Computed values

Pa2MgIr2 (space group P4/mbm, tetragonal), 193Ir Mössbauer spectroscopy by DFT-r2SCAN -> Ir isomer shift relative to Ir metal 2.98 mm/s
Lu5Ir4Ge10 (space group P4/mbm, tetragonal), 193Ir Mössbauer spectroscopy by DFT-r2SCAN -> Ir isomer shift relative to Ir metal -0.03 mm/s
PuIrIn5 (space group P4/mmm), 193Ir Mössbauer spectrum by DFT-r2SCAN -> Ir isomer shift relative to Ir metal -0.70 mm/s
Na2Tl2IrO6 (space group C2/m), 193Ir Mössbauer spectrum by DFT-r2SCAN -> Ir isomer shift relative to Ir metal -0.29 mm/s